CH3CCH adsorbed on Si-terminated C49-TiSi2(021) (axes a < c < b) | rev-vdW-DF2 (remark: this method missed its lab check on binding energies) | Gibbs adsorption energy within the harmonic approximation at 200 °C and 10 Pa -0.87 eV | Gibbs adsorption energy within the harmonic approximation at 300 °C and 10 Pa -0.60 eV | Gibbs adsorption energy within the harmonic approximation at 400 °C and 10 Pa -0.32 eV
MoO2F adsorbed on Mo(111) | rev-vdW-DF2 (remark: this method missed its lab check on binding energies) | Gibbs adsorption energy within the harmonic approximation at 200 °C and 10 Pa -5.14 eV | Gibbs adsorption energy within the harmonic approximation at 300 °C and 10 Pa -4.83 eV | Gibbs adsorption energy within the harmonic approximation at 400 °C and 10 Pa -4.53 eV
C2H4 adsorbed on Ru(10-11) | RPBE//rev-vdW-DF2 (remark: the same calculation in rev-vdW-DF2 missed its lab check on binding energies) | Gibbs adsorption energy within the harmonic approximation at 200 °C and 10 Pa 0.42 eV | Gibbs adsorption energy within the harmonic approximation at 300 °C and 10 Pa 0.67 eV | Gibbs adsorption energy within the harmonic approximation at 400 °C and 10 Pa 0.92 eV
CH3CH2CH3 on Si-terminated tetragonal MoSi2(112) | optB88-vdW//rev-vdW-DF2 (remark: the same calculation in rev-vdW-DF2 missed its lab check on binding energies) | Gibbs adsorption energy within the harmonic approximation at 200 °C and 10 Pa 0.68 eV | Gibbs adsorption energy within the harmonic approximation at 300 °C and 10 Pa 0.89 eV | Gibbs adsorption energy within the harmonic approximation at 400 °C and 10 Pa 1.09 eV